r²SCAN+rVV10 run on hydroxylated monoclinic HfO2(-111) surface with 2.3 terminal and 2.3 bridging OH groups per nm², reaction O-[C3H9Si]* + HfCl4 → O-HfCl3* + [C3H9Si]Cl at a full inhibitor layer of (dimethylamino)trimethylsilane (bound by SiMe3(NMe2) + H* → SiC3H9* + C2H7N; 3.1 per nm²), less one molecule per cell,, 1.31 nm² supercell (remark: the reference layer relaxed to a lower form) finished: partial charge of the reacting O atom at the transition state from Bader analysis = -1.35 e, partial charge of the reacting Si atom at the transition state from Bader analysis = 2.90 e, partial charge of the reacting Hf atom at the transition state from Bader analysis = 2.53 e, partial charge of the reacting Cl atom at the transition state from Bader analysis = -0.72 e